NbP (I41md, no. 109), +3% strain along the [001] axis, no transverse cell relaxation by GGA-PBE => avg. NN distance rNN 2.562 Å, minimum first-shell coordination distance d_min of Nb 2.562 Å, longest center-to-vertex distance in the Nb coordination polyhedron 2.572 Å
GaGe2SbTe5 (P3m1, no. 156), with the lattice vectors of ScGe2SbTe5 by rev-vdW-DF2 => avg. NN distance rNN 2.939 Å, average of the 6 shortest interatomic distances from the Ga site 2.957 Å